First-principles data

## CH3NH2* → CH3NH* + H* on Ir(111)
rev-vdW-DF2 results
r(N···H) of the scissile bond in the transition structure: 1.63 Å
magnitude of the imaginary frequency at the transition state in the rigid-slab approximation: 912 cm⁻¹
net QTAIM charge on the adsorbate in the transition state: -0.04 e
zero-point energy correction to the forward activation energy: -0.25 eV

## reaction Mo((CH3)3CNH)((CH3)3CN)(NH)* → Mo((CH3)3CN)2(NH)* + H* on Mo/N-terminated β-Mo2N(001)
rev-vdW-DF2 results
r(N···H) of the scissile bond in the transition structure: 1.41 Å
magnitude of the imaginary frequency at the transition state in the rigid-slab approximation: 1233 cm⁻¹
net QTAIM charge on the adsorbate in the transition state: -1.16 e
zero-point energy correction to the forward activation energy: -0.19 eV

## rearrangement of Ti(NH3)Br* into Ti(HBr)(NH2)* on the N/Ti termination of TiN(100)
rev-vdW-DF2 results
remark: a lower path, on which other bonds change too, may exist
r(N···H) of the scissile bond in the transition structure: 2.37 Å
Br–H distance in the transition state, forming bond: 1.49 Å
magnitude of the imaginary frequency at the transition state in the rigid-slab approximation: 471 cm⁻¹
net QTAIM charge on the adsorbate in the transition state: 0.61 e
zero-point energy correction to the forward activation energy: -0.19 eV

## the reaction N2H4* + O* → NH2NH* + OH* on Mo(321)
rev-vdW-DF2 results
remark: the barrier may be too low, as DFT didn't follow the whole path
r(N···H) of the scissile bond in the transition structure: 1.44 Å
H–O distance in the transition state, forming bond: 1.13 Å
magnitude of the imaginary frequency at the transition state in the rigid-slab approximation: 578 cm⁻¹
net QTAIM charge on the adsorbate in the transition state: -1.08 e
zero-point energy correction to the forward activation energy: -0.12 eV

## hydrogen transfer from adsorbed Ta(NH3)F2 to the N-terminated ε-TaN(10-11) surface to form adsorbed Ta(NH2)F2
rev-vdW-DF2 results
r(N···H) of the scissile bond in the transition structure: 1.36 Å
magnitude of the imaginary frequency at the transition state in the rigid-slab approximation: 1349 cm⁻¹
net QTAIM charge on the adsorbate in the transition state: 0.51 e
zero-point energy correction to the forward activation energy: -0.16 eV

## surface reaction Me-amd(ads) + N2H4(ads) → HMe-amd(ads) + NH2NH(ads) on Ru(10-11), HMe-amd: N,N'-dimethylacetamidine, Me-amd: N,N'-dimethylacetamidinate
rev-vdW-DF2 results
r(N···H) of the scissile bond in the transition structure: 1.31 Å
N–H distance in the transition state, forming bond: 1.30 Å
magnitude of the imaginary frequency at the transition state in the rigid-slab approximation: 1170 cm⁻¹
net QTAIM charge on the adsorbate in the transition state: -0.60 e
zero-point energy correction to the forward activation energy: -0.14 eV